First-principles data

Q: What does r2SCAN+rVV10 give for AsBiS₃ [P2₁/c]?
A: The E_form is -0.31 eV atom⁻¹.

Task: estimate the r2SCAN+U result for Co₂MnO₆Zn₃ [Pm].
Answer: turn angle per unit length of the magnetic spiral 292 ° per nm, pitch length of the magnetic spiral 12 Å and angular deviation δθ from collinearity for the nearest twisted spin pair in the magnetic spiral 85 °

Q: What does HSE06 fit to orders, Monte Carlo give for BFeMnO₄ [Pnma] (transition: Curie)?
A: The HSE06 Curie temperature by total-energy mapping is 182 K.

Q: What does r2SCAN meta-GGA give for a CuTe₅Y₃(001) slab [Cm] (remark: may be polar)?
A: The γ_surf is 0.41 J/m^2.

Task: estimate the r2SCAN meta-GGA result for CuLa₄Mn₃O₄P₃Te [Pmm2].
Answer: volume per atom 18.9 A^3/atom

Task: estimate the r2SCAN meta-GGA result for Y3Pt4Ge4 [Immm].
Answer: ρ 10.86 g cm⁻³, E_coh 5.66 eV atom⁻¹ and density of states at the Fermi level 0.342 per eV per atom

Task: estimate the r2SCAN+rVV10 result for AuCa₄Sb₃ [C2/c].
Answer: ρ 4.71 g cm⁻³, decomposition energy (negative if stable) 72 meV/atom and E_coh 3.67 eV atom⁻¹

Task: estimate the r2SCAN meta-GGA result for AuCu₄Ho [F4̄3m].
Answer: volume per atom 14.5 A^3/atom

Q: What does r2SCAN meta-GGA give for Ba₂GeO₆Sn [R3̄m]?
A: The ρ is 6.85 g cm⁻³, the decomposition energy (negative if stable) is 36 meV/atom and the E_coh is 5.27 eV atom⁻¹.

Q: What does r2SCAN meta-GGA give for a F₂HLi₆N₆Tc₃(0001) slab [P6₃/mcm]?
A: The γ_surf is 0.04 J/m^2.

Q: What does r2SCAN+rVV10 give for an Ag₂BaBi₂Sr(031) slab [Pnnm]?
A: The γ_surf is 0.71 J/m^2.

Q: What does r2SCAN+rVV10 give for In₂Te₅V₂ [P3̄m1] (remark: the magnetic order is undecided)?
A: The total magnetic moment per atom is 0.00 μB/atom.

Task: estimate the r2SCAN meta-GGA result for Ca₃O₅Zn₂ [Pmn2₁].
Answer: volume per atom 13.0 A^3/atom

Q: What does r2SCAN+DMFT at 600 K with a fixed double counting give for CMn₃Si [Cmcm] (double counting: fixed, bands: r2scan, kelvin: 600)?
A: The smaller of the magnetic-ion shares of the valence and conduction band edge states in DMFT, taken as 0 when no gap exists or a wide band sets it is 0.00 %.

Task: estimate the r2SCAN meta-GGA result for alpha-Li₃N.
Answer: total magnetic moment per atom 0.00 μB/atom

Q: What does r2SCAN meta-GGA give for LaPd₅ [P6/mmm]?
A: The calculated band gap is 0.00 eV.